Calculated properties

Crystal; Space group; Case; Functional; Result
Ge₄SiS₆; Cc; -; r2SCAN+rVV10; "main component Vzz of the EFG tensor at Si -1.37 ×10²¹ V/m²; η of the EFG at Si 0.90"
Mg2RhIn; I-4m2; -; DFT-r2SCAN; "Rh 4d PDOS at EF (states/eV/Rh atom) 0.51; In 5s PDOS at EF (states/eV/In atom) 0.057; In 5p PDOS at EF (states/eV/In atom) 0.48"
PaNiKS₃; Cmcm; -; DFT-r2SCAN; energy spacing of the two uppermost valence bands 0.00 eV
NbTiN; P3m1; -; DFT-r2SCAN; "Ti–N nearest-neighbor distance 2.09 Å; Nb–N nearest-neighbor distance 2.19 Å"
V3Mn2Ni; P4/mmm; -; DFT-r2SCAN; mean atomic volume 12.8 Å^3/atom
ZnSr₂Ba₅; Pbam; -; DFT-r2SCAN; "logarithmic derivative of the magnetic moment with respect to volume 0.40; bulk modulus under hydrostatic loading 10.2 GPa"
Au₈Ag₄Si; Pmm2; -; DFT-r2SCAN; "unscreened free-carrier plasma energy ħω_p 5.52 eV; lowest principal unscreened plasma frequency 4.46 eV; Q_LSP (−ε′/ε″) at 633 nm 2.4; solar absorptance of an opaque sample 21 %; visible transmittance T_vis at a film thickness of 10 nm 45 %; hyperbolic window width 0.00 eV"
C₁₂H₂₂Br₂; C2/c; -; r2SCAN+rVV10; "electron effective mass at 3° from [101] 0.27 m_e; electron effective mass at 22° from [10−1] 6.0 m_e; effective mass of electrons along the crystallographic b axis 9.8 m_e"
ThK₂Br₈; C2/m; -; DFT-HSE06; "theoretical minimum direct band gap 3.23 eV; theoretical band-gap energy (incl. SOC) 3.12 eV; theoretical minimum vertical band gap in the presence of SOC 3.19 eV"
AlGaIrRu; Pmmm; iridium-193 Mössbauer spectra; DFT-r2SCAN; δ(Ir) relative to metallic Ir -0.64 mm/s
1T-TiS₂; -; -; r2SCAN+rVV10 shifted to the HSE06 gap; "theoretical absorption onset relative to the band gap 0.54 eV; lowest photon energy with direct absorption coefficient α_dir ≥ 10 μm⁻¹ 1.25 eV; α_direct at λ = 589 nm 33 per μm; theoretical maximum power conversion efficiency of a 0.5 μm thick solar cell from direct absorption 13.0 %"
PtRhBa₄; P2₁/c; -; DFT-r2SCAN; "average atomic basin volume of barium from Bader analysis 39.9 Å^3; average atomic basin volume of rhodium from Bader analysis 46.9 Å^3; average atomic basin volume of platinum from Bader analysis 46.7 Å^3"